[HSE12s] Al2BPAs2 (space group P3m1), -0.5% equibiaxial strain in (0001): calculated band gap = 1.13 eV
[vdW-DF2] Ba2VO4 (space group I4/mmm): total magnetic moment per atom = 0.14 μB per atom
[PET-OMat-S (machine-learned potential)] AuCuZnAl (space group F-43m): c11 = 103.2 GPa, c12 = 122.9 GPa, c44 = 48.32 GPa
[PBEsol] YAgS2 (space group P3m1): static refractive index n(0) averaged over directions = 2.733, optical anisotropy Δn (ne − no) = -0.027
[r²SCAN] InB4P3As2 (space group R3m), P = 6 GPa: density = 4.709 g/cm3, mean nearest-neighbor separation = 2.020 angstrom, average nearest-neighbor distance at the 4-coordinate In site = 3.079 angstrom
[r2SCAN+D3(BJ)] Cs2Li4BiSb (space group Pmm2): V/N = 31.9 A^3/atom
[r²SCAN] La2NiZn (space group Amm2) (remark: without LO-TO splitting): highest Γ-point phonon frequency = 173 cm-1
[r²SCAN] LiLu2RuO6 (space group P2_1/c), -0.8% [010] uniaxial strain (remark: without LO-TO splitting): highest Γ-point phonon frequency = 690 cm-1